DFT results

When trigonal RuCoPtSi6 (P-3m1, no. 164) (P-3m1 configuration, 33% heteroatomic pairs) is calculated with PET-OMat-S (machine-learned potential), the cell volume per atom is 14.8 Å³/atom.